Crystal  Space group  System  Method  Remark  Result
Mg3AsN  P63/mmc  -  HSE06  -  calculated minimum vertical gap between the valence and conduction bands 1.92 eV; calculated band-gap energy (incl. SOC) 1.84 eV
WCoP  Pnma  (111) surface, no spin  r2SCAN  -  surface formation energy 2.16 J m-2
KNb2O5  Cmcm  -  r2SCAN  the magnetic order is undecided  magnetic moment per atom 0.11 μ_B/atom
Mg8Si7PoF48(10-11) surface  R-3  -  r2SCAN  -  surface formation energy 0.93 J m-2